DFT results

| compound | space group | system | theory | remark | electron affinity χ [eV] | lab value |
|---|---|---|---|---|---|---|
| (0 1 0) Rh2O3(II)-type Al2O3 surface | - | thickness t = 4.8 Å | PBEsol | - | 3.85 | Al2O3 (phase not stated): electron affinity = 1 eV |
| W2SSe3 | C2/m | sheet, 2 layers | LDA | - | 4.15 | - |
| (0 1 0) alpha-CaH2 surface | - | thickness t = 3.6 Å | HSE06@PBE | - | 1.32 | - |
| brucite MgH2O2 | P-3m1 | sheet, 2 layers | r²SCAN+D4 | - | 0.62 | - |
| (0 1 0) HgCd5Se3Te3 surface | Cm | thickness t = 20.0 Å | PBE | - | 4.59 | - |
| (11-20) AlGaInAs3 surface | P3m1 | thickness t = 4.2 Å | LDA | - | 3.71 | - |
| HfZrS4 | I-4m2 | (100) surface, 10.1 Å film | r²SCAN | - | 5.07 | - |
| (1 1 0) NaI surface | Fm-3m | thickness t = 9.1 Å | vdW-DF-cx | - | 2.58 | NaI (Fm-3m): electron affinity = 1.5 eV |
| Pb3SnO4 | I4mm | free-standing 2D crystal, 1-layer-thick film | r²SCAN+rVV10 | doubtful | 1.60 | - |
| (11-20) Al2NP surface | R3m | thickness t = 8.6 Å | PBEsol | - | 4.38 | - |
| (0 0 1) Zn2MgO3 surface | Immm | thickness t = 9.0 Å | PBE | - | 4.72 | - |
| InAs | - | (110)-oriented film, ~9 Å thick | PBE | - | 4.02 | - |
| BP | P63/mmc | free-standing 2D crystal, 3 layers thick | LDA | - | 5.31 | - |
| (1 0 0) orthorhombic ZnCl2 surface | - | thickness t = 12.8 Å | TPSS | - | 3.60 | - |
| GaTe | - | free-standing 2D crystal | HSE06 | - | 3.32 | - |
| WSSe | R3m | free-standing 2D crystal, 3 layers thick | LDA | doubtful | 5.06 | - |